Simulation summary

[r2SCAN+rVV10 shifted to the HSE06 gap] KMnVTe3 [P21/m]: refractive index extrapolated to infinite wavelength = 3.28, electronic dielectric constant = 10.8, refractive index n (λ = 589 nm) = 2.99, optical birefringence (λ → ∞) = 0.928, birefringence at a wavelength of 589 nm = 0.308, E_onset (direct absorption, α = 1/μm) = 0.57 eV
[r2SCAN shifted to the HSE06 gap] TlNp(SO4)2 [C2/m]: refractive index extrapolated to infinite wavelength = 1.68, electronic dielectric constant = 2.83, refractive index n (λ = 589 nm) = 1.70, optical birefringence (λ → ∞) = 0.050, birefringence at a wavelength of 589 nm = 0.053, Abbe no. = 55
[r2SCAN+rVV10 shifted to the HSE06 gap] Na3PuBr6 [R3]: refractive index extrapolated to infinite wavelength = 1.68, electronic dielectric constant = 2.84, refractive index n (λ = 589 nm) = 1.71, optical birefringence (λ → ∞) = 0.004, birefringence at a wavelength of 589 nm = 0.005, Abbe no. = 43
[r2SCAN+rVV10 shifted to the HSE06 gap] C6H6AgN3O4 [P21/c]: refractive index extrapolated to infinite wavelength = 1.70, electronic dielectric constant = 2.89, refractive index n (λ = 589 nm) = 1.72, optical birefringence (λ → ∞) = 0.165, birefringence at a wavelength of 589 nm = 0.176, Abbe no. = 44
[r2SCAN shifted to the HSE06 gap] Ca3AlN3 [Cmcm]: refractive index extrapolated to infinite wavelength = 2.41, electronic dielectric constant = 5.82, refractive index n (λ = 589 nm) = 2.72, optical birefringence (λ → ∞) = 0.260, birefringence at a wavelength of 589 nm = 0.629, E_onset (direct absorption, α = 1/μm) = 1.35 eV
[r2SCAN shifted to the HSE06 gap] SrBiBS4 [P21/m]: refractive index extrapolated to infinite wavelength = 2.73, electronic dielectric constant = 7.43, refractive index n (λ = 589 nm) = 3.00, optical birefringence (λ → ∞) = 0.084, birefringence at a wavelength of 589 nm = 0.160, E_onset (direct absorption, α = 1/μm) = 2.62 eV
[r2SCAN shifted to the HSE06 gap] Cs5AmO6 [C2/m]: refractive index extrapolated to infinite wavelength = 1.95, electronic dielectric constant = 3.79, refractive index n (λ = 589 nm) = 1.83, optical birefringence (λ → ∞) = 0.019, birefringence at a wavelength of 589 nm = 0.120, E_onset (direct absorption, α = 1/μm) = 1.98 eV
[r2SCAN shifted to the HSE06 gap] Re2P5 [P-1]: refractive index extrapolated to infinite wavelength = 3.91, electronic dielectric constant = 15.3, refractive index n (λ = 589 nm) = 4.55, optical birefringence (λ → ∞) = 0.159, birefringence at a wavelength of 589 nm = 0.230, E_onset (direct absorption, α = 1/μm) = 1.56 eV
[r2SCAN shifted to the HSE06 gap] PbNb(PO4)2 [C2/m]: refractive index extrapolated to infinite wavelength = 1.85, electronic dielectric constant = 3.42, refractive index n (λ = 589 nm) = 1.90, optical birefringence (λ → ∞) = 0.078, birefringence at a wavelength of 589 nm = 0.077, E_onset (direct absorption, α = 1/μm) = 2.90 eV
[r2SCAN shifted to the HSE06 gap] RbTl2AlF6 [R-3m]: refractive index extrapolated to infinite wavelength = 1.64, electronic dielectric constant = 2.68, refractive index n (λ = 589 nm) = 1.66, optical birefringence (λ → ∞) = 0.011, birefringence at a wavelength of 589 nm = 0.011, Abbe no. = 37
[r2SCAN+rVV10 shifted to the HSE06 gap] C16H12F2N2O [P-1]: refractive index extrapolated to infinite wavelength = 1.83, electronic dielectric constant = 3.33, refractive index n (λ = 589 nm) = 1.90, optical birefringence (λ → ∞) = 0.277, birefringence at a wavelength of 589 nm = 0.353, Abbe no. = 12
[r2SCAN shifted to the HSE06 gap] Sr2CdO2Br2 [C2/m]: refractive index extrapolated to infinite wavelength = 1.87, electronic dielectric constant = 3.51, refractive index n (λ = 589 nm) = 1.91, optical birefringence (λ → ∞) = 0.030, birefringence at a wavelength of 589 nm = 0.034, Abbe no. = 32
[r2SCAN+rVV10 shifted to the HSE06 gap] Ag2PbCl4 [C2/m]: refractive index extrapolated to infinite wavelength = 1.99, electronic dielectric constant = 3.98, refractive index n (λ = 589 nm) = 2.05, optical birefringence (λ → ∞) = 0.074, birefringence at a wavelength of 589 nm = 0.083, Abbe no. = 22
[r2SCAN+rVV10 shifted to the HSE06 gap] C15H11NO2 [P-1]: refractive index extrapolated to infinite wavelength = 1.82, electronic dielectric constant = 3.32, refractive index n (λ = 589 nm) = 1.88, optical birefringence (λ → ∞) = 0.314, birefringence at a wavelength of 589 nm = 0.354, Abbe no. = 19
[r2SCAN shifted to the HSE06 gap] BaSrW2O8 [I-4m2]: refractive index extrapolated to infinite wavelength = 1.79, electronic dielectric constant = 3.22, refractive index n (λ = 589 nm) = 1.82, optical birefringence (λ → ∞) = 0.079, birefringence at a wavelength of 589 nm = 0.084, Abbe no. = 42
[r2SCAN+rVV10 shifted to the HSE06 gap] Al2P4S13 [P-1]: refractive index extrapolated to infinite wavelength = 2.27, electronic dielectric constant = 5.16, refractive index n (λ = 589 nm) = 2.37, optical birefringence (λ → ∞) = 0.195, birefringence at a wavelength of 589 nm = 0.240, Abbe no. = 17
[r2SCAN+rVV10 shifted to the HSE06 gap] TlErCdCl6 [P-31c]: refractive index extrapolated to infinite wavelength = 1.80, electronic dielectric constant = 3.25, refractive index n (λ = 589 nm) = 1.84, optical birefringence (λ → ∞) = 0.006, birefringence at a wavelength of 589 nm = 0.006, Abbe no. = 31
[r2SCAN shifted to the HSE06 gap] InSbO4 [Cmmm]: refractive index extrapolated to infinite wavelength = 1.95, electronic dielectric constant = 3.81, refractive index n (λ = 589 nm) = 2.00, optical birefringence (λ → ∞) = 0.107, birefringence at a wavelength of 589 nm = 0.101, E_onset (direct absorption, α = 1/μm) = 3.26 eV
[r2SCAN+U shifted to the HSE06 gap] TmNi2SbO6 [R3]: refractive index extrapolated to infinite wavelength = 1.98, electronic dielectric constant = 3.93, refractive index n (λ = 589 nm) = 2.02, optical birefringence (λ → ∞) = 0.020, birefringence at a wavelength of 589 nm = 0.021, Abbe no. = 35
[r2SCAN+rVV10 shifted to the HSE06 gap] Rb3NdTm2Se6 [C2/m]: refractive index extrapolated to infinite wavelength = 2.27, electronic dielectric constant = 5.13, refractive index n (λ = 589 nm) = 2.41, optical birefringence (λ → ∞) = 0.108, birefringence at a wavelength of 589 nm = 0.150, Abbe no. = 11
[r2SCAN+rVV10 shifted to the HSE06 gap] CsTl2InCl6 [R-3]: refractive index extrapolated to infinite wavelength = 1.80, electronic dielectric constant = 3.25, refractive index n (λ = 589 nm) = 1.84, optical birefringence (λ → ∞) = 0.004, birefringence at a wavelength of 589 nm = 0.004, Abbe no. = 29
[r2SCAN+U shifted to the HSE06 gap] NiTa2O6 [P321]: refractive index extrapolated to infinite wavelength = 2.21, electronic dielectric constant = 4.89, refractive index n (λ = 589 nm) = 2.27, optical birefringence (λ → ∞) = 0.079, birefringence at a wavelength of 589 nm = 0.095, Abbe no. = 27
[r2SCAN shifted to the HSE06 gap with spin–orbit coupling] CsTl2LaCl6 [R3]: refractive index extrapolated to infinite wavelength = 1.77, electronic dielectric constant = 3.14, refractive index n (λ = 589 nm) = 1.81, optical birefringence (λ → ∞) = 0.023, birefringence at a wavelength of 589 nm = 0.026, Abbe no. = 29
[r2SCAN shifted to the HSE06 gap] Ca2HgF6 [Immm]: refractive index extrapolated to infinite wavelength = 1.56, electronic dielectric constant = 2.44, refractive index n (λ = 589 nm) = 1.58, optical birefringence (λ → ∞) = 0.002, birefringence at a wavelength of 589 nm = 0.003, Abbe no. = 60